MACE-MPA-0 (machine-learned potential) predicts that ordered Hf$_{1.5}$Ti$_{0.5}$Pd [P4mm] (remark: without LO-TO splitting) has a highest phonon wavenumber at q = 0 (without LO–TO splitting) of 233 1/cm.